First-principles data

At the r²SCAN level, F at the Σ13 (510)[001] symmetric tilt grain boundary in bcc Mo (one solute atom per 0.76 nm²) (remark: this method missed its lab check) shows a segregation energy from a substitutional site in bulk Mo (negative if bound) (most stable site) of -2.95 eV.

According to CCSD(T)//ωB97X-D3(BJ), the (CH₃)₂CHNC(CH₃)₂ + H⁻ channel of DEA to gaseous NiPr₂ (parent molecule: diisopropylaminyl radical) (remark: not checked against measurements) has a thermochemical threshold energy at 0 K of 0.46 eV.

According to r²SCAN+rVV10, a C atom (bonded to 3 F and C; one of 2 alike) of intact adsorbed hexafluoroacetylacetone (enol) on TiN(111) with a complete O monolayer at the would-be N positions and 1/3 ML of H bound to O (adsorbate coverage of 1.08 per nm²) (remark: an idealized termination; a bond of the surface opens) has a shortest bond length C-F of 1.34 Å, a longest bond length C-F of 1.36 Å, a bond length C-C of 1.50 Å and a height above the adsorbate-free surface's top heavy atom of 3.3 Å.

According to r²SCAN+rVV10, pseudomorphic W on bare WC(0001), ending in W (remark: this method missed its lab check on wetting) has an energy per atom to add monolayer 1 from the unstrained bulk metal (negative if it wets) of 0.62 eV, an energy per atom to add monolayer 2 from the unstrained bulk metal of 0.18 eV, an energy per atom to add monolayer 3 from the unstrained bulk metal of 0.36 eV, a change in surface energy from the first monolayer, against the bulk metal of 1.35 J/m² and a binding energy per atom of the first monolayer against free atoms (positive if bound) of 7.73 eV.

According to transition-state theory on ωB97M-V//r²SCAN+rVV10, the reaction SiH3Cl → SiH3* + Cl* (opening one of the surface's Si-O bonds) on dried amorphous SiO2, with strained, exposed Si and 1.4 free OH per nm² (1.45 nm² cell, gas at 10 Pa) (remark: r2SCAN+rVV10 missed its lab check on sticking probabilities; an unconfirmed saddle; one patch of a glass that a learned potential made; the slab has a lower form; with estimated vibrations) has a Arrhenius activation energy of the reaction from the adsorbed state (250 °C) of 0.38 eV, a log10 of the rate constant of the reaction from the adsorbed state in s⁻¹ (250 °C) of 8.3, a log10 of the reverse rate constant in s⁻¹ (250 °C) of 1.2 and a log10 of the forward rate per site in s⁻¹, ignoring the reverse reaction (250 °C) of 1.0.

According to B2GP-PLYP-D3(BJ)//ωB97X-D3(BJ), the gas-phase dissociative ionization e⁻ + Hf(NMe2)2(OH)2 → Hf(NMe2)(OH)2⁺ + NMe2 + 2 e⁻ (remark: not checked against measurements) has a thermochemical threshold energy at 0 K of 9.97 eV.

At the RPBE ΔSCF on r²SCAN+rVV10 geometries level, a C atom (in C6H5S; bonded to H and 2 C, and to Ru of the surface; C-C 1.44 to 1.45 Å, C-surface Ru 2.20 Å; one of 3 alike) of reacted PhSH (split into C6H5S (on O and Ru) and H (on Ru)) on Ru(0001), with a quarter layer of O in hcp hollows (2×2) (coverage 0.99 per nm²) (remark: its lab check passed, but had no case like this; other products may be lower) shows a core-level C 1s binding energy (from the Fermi level, calibrated to one measured line) of 283.93 eV.

At the harmonic transition-state theory on rev-vdW-DF2 level, the reaction SiCl2OH* → SiClOH* + Cl* on Mo/Si-terminated tetragonal MoSi2(110) (remark: this method missed its lab check on barriers; the saddle is mainly another motion than the bond's breaking) shows a log10 of the forward rate constant in s⁻¹ (200 °C) of 11.7, a log10 of the forward rate constant in s⁻¹ (300 °C) of 11.8, a log10 of the forward rate constant in s⁻¹ (400 °C) of 11.9 and a log10 of the backward rate constant in s⁻¹ (300 °C, per site at unit coverages) of 10.8.

According to r²SCAN, an O atom (bonded to 3 In and 1 Ga; 2.64 Å from the defect) at an O vacancy holding two H (charge +2; as one H on metal and a hydroxyl; the missing O was bonded to 4 In; nearest metals In at 2.1 Å, In at 2.2 Å, In at 2.3 Å, In at 2.6 Å and In at 3.6 Å) in amorphous In-Ga-O with In:Ga = 2:1 (remark: not checked against measurements; a learned potential made the glass; without the cell's charged background, about 0.2 eV higher per unit of positive charge; with the core hole its sign may differ) has an initial-state O 1s binding-energy shift (relative to its element's mean in the defect-free film) of 0.13 eV and an initial-state O 1s binding-energy shift (relative to the same atom without the defect) of 0.13 eV.

At the HSE level, near-interface N vacancy in SiO₂/GaN(1-100) (3.4 Å into the GaN from interface 2, at a site bonded to 4 Ga, Fermi level at the VBM of GaN, against N2 molecules) (remark: one site in one model; not checked against measurements) shows a formation energy (charge +3) of 0.01 eV, a formation energy (charge +2) of 0.64 eV, a formation energy (charge +1) of 1.13 eV, a formation energy (charge 0) of 4.07 eV and a formation energy (charge -1) of 7.15 eV.

According to RPBE//rev-vdW-DF2, CH₂CHCH₂/NiSi(111), Ni/Si-terminated surface (in-plane cell area 1.16 nm²) (remark: not checked against measurements) has a mean formation energy per adsorbate (0.9 per nm², against CH4(g) and H2(g)) of 2.25 eV, a mean formation energy per adsorbate (1.7 per nm², against CH4(g) and H2(g)) of 2.31 eV, a mean formation energy per adsorbate (2.6 per nm², against CH4(g) and H2(g)) of 2.36 eV, a mean formation energy per adsorbate (3.5 per nm², against CH4(g) and H2(g)) of 2.94 eV and a mean formation energy per adsorbate (5.2 per nm², against CH4(g) and H2(g)) of 3.60 eV.

At the HSE06 on r²SCAN+rVV10 geometries level, monoclinic (P21/c) ZrO2 with Gd on 12.5% of the cation sites and Nb on 12.5% of the cation sites (stress-free, one quasi-random Zr24Gd4Nb4O64 cell) (remark: not checked against measurements; 4f levels left out) shows a highest filled level relative to the polar Pca21 phase's (aligned at the anions) of -0.04 eV and a lowest empty level relative to the polar Pca21 phase's (aligned at the anions) of -0.23 eV.